With r²SCAN, we obtain for MoZr2CuN4 (P-6m2) (remark: the magnetic order is undecided) a net magnetization of 0.10 Bohr magnetons per atom.
Calculations on Mn3GeC (Pm-3m) with r²SCAN yield a net magnetization of 0.00 Bohr magnetons per atom.
With r²SCAN, we obtain for RaAg2F8 (I-4) a net magnetization of 0.00 Bohr magnetons per atom.
With G0W0 from r²SCAN, before the exciton, we obtain for NbMgLiO4 (P4122) a one-shot GW bandgap before subtracting the exciton binding energy of 6.30 eV.